α-quartz SiO2 [P3221], Al on Si's site next to S on O's site, charge +3, C1 symmetry by HSE06 at r2SCAN's lattice (remark: the structure may be metastable in r2SCAN) => bond length S-O (the shortest at the defect) 1.567 Å